| Crystal | Symmetry | System | Functional | Result |
|---|---|---|---|---|
| MnPt$_{6}$Ni$_{5}$(001) surface | P2/m | d$_{slab}$ = 19.4 Å | PBEsol | net magnetic moment μ 0.63 μ_B/atom |
| Mg2Au3Cu | Cmmm | - | PBEsol | lowest optical phonon frequency at Γ (imaginary shown as negative) 24.17 cm^-1 |
| K$_{2}$SnBr$_{4}$(100) surface | C2/m | d$_{slab}$ = 12.4 Å | HSE06 | electron affinity 3.24 eV |
| CoGaB2O6 | R-3 | neutral O vacancy, 40-atom cell, from the pure elements | r2SCAN | E$_{f}$ 5.24 eV |